First-principles data

| compound | space group | system | theory | remark | substitution energy [eV] |
|---|---|---|---|---|---|
| NbAu2 | P6/mmm | Ga(Nb), 1 out of 9 | r²SCAN+SOC | doubtful | 1.24 |
| Na2UTeO7 | Ama2 | Ca(Na) (8-fold site), 1 out of 8 | DFT-r2SCAN | doubtful: it includes the strain energy of another functional's geometry | -2.80 |
| ScRh4Ga3 | R-3m | Ni(Rh) (8-fold site), 1 out of 16 | DFT-r2SCAN | - | 1.11 |
| ordered Hg0.25Zn0.75S0.625Se0.375 | R3m | Te(Se) (site 1 of 3), 1 out of 9 | DFT-HSE06 | - | 0.75 |
| TaCuZn2 | P4mm | Hg substituting for Zn (next to 4 Ta and 8 Zn), 1 in 16 | DFT-r2SCAN | - | 0.78 |
| TiNb2 | I4/mmm | Ta substituting for Ti, 1 in 9 | r²SCAN+SOC | doubtful: it includes the strain energy of another functional's geometry | -0.14 |
| TiRu5Si4 | P4/mmm | Bi(Si) (site 2 of 2), 1 out of 16 | DFT-r2SCAN | - | 4.45 |
| M-type lutetium tantalate | - | Co(Ta), 1 out of 4 | r²SCAN+rVV10 | - | 9.48 |
| In2GaAl3As6 | P1 | Tl(Ga), 1 out of 4 | DFT-HSE06 | - | 1.07 |
| ScAuSnS2Se | Cmcm | Br substituting for Se, 1 in 6 | DFT-HSE06 | doubtful | 0.54 |
| PdTe5 | P2/m | In(Pd), 1 out of 4 | r²SCAN+rVV10 | doubtful: it includes the strain energy of another functional's geometry | 0.41 |
| stannite-type CZGSe | - | In(Zn), 1 out of 4 | DFT-HSE06 | doubtful: it includes the strain energy of another functional's geometry | 1.20 |
| RuSeTe | P21/c | Bi(Te), 1 out of 8 | r²SCAN+SOC | doubtful: it includes the strain energy of another functional's geometry | 1.07 |
| MgAu6Ge | P4/mmm | Sn(Ge), 1 out of 4 | DFT (LDA) | doubtful: it includes the strain energy of another functional's geometry | -0.40 |
| Sn5Ge8C | Cm | Si substituting for Sn (site 5 of 5), 1 in 15 | DFT-r2SCAN | - | -0.20 |
| Mg2AuGa2 | C2/m | Al(Mg) (9-fold site), 1 out of 12 | rev-vdW-DF2 | doubtful: it includes the strain energy of another functional's geometry | 0.49 |